Simulation summary

Formula; Space group; System; Theory; Mean atomic volume [Å³/atom]
ordered Sn0.125Si0.875C; #156; -0.8% biaxial strain in the (0001) plane; GFN1-xTB (tight binding); 11.4
Li4MnVO6; #15; -; PBE+U; 8.8